DFT results

Q: What does DFT (r2SCAN) give for Fe in an interstitial position (Feᵢ) in zeta-niobium(V) oxide (remark: this charge state isn't settled)?
A: The shortest Fe–O bond length, q = +4 is 1.82 Å.

Q: What does DD-RSH-CAM give for interstitial Fe in HfZrO4 (space group P21) (an ordered alloy) (remark: this charge state isn't settled)?
A: The shortest Fe–O bond length, q = +6 is 1.80 Å, the shortest Fe–O bond length, q = +4 is 1.82 Å, the shortest Fe–O bond length, q = +3 is 1.91 Å, the shortest Fe–O bond length, q = +2 is 1.96 Å, the shortest Fe–O bond length, q = +1 is 1.95 Å and the shortest Fe–O bond length, q = 0 is 1.93 Å.